DFT results

Na2MnSnTe4 [#81] / GGA-PBEsol / ΔE_f: -0.37 eV/atom
Zn4SSe3 [Pmm2] / HSE06 / ΔE_f: -0.89 eV/atom